Simulation summary

Task: estimate the r2SCAN result for a neutral Cu-on-La antisite in LaCu4AsP2 (space group P4/nmm) (periodic cell with 32 atoms).
Answer: density of states within about 0.4 eV of the Fermi level 0.237 states/eV per atom

Q: What does r²SCAN+SOC give for substitutional Hg on the Zn site (site 3 of 3) in SrCa2Zn9 (space group C2/m) (1/27 substitution)?
A: The density of states within about 0.4 eV of the Fermi level is 0.391 states/eV per atom.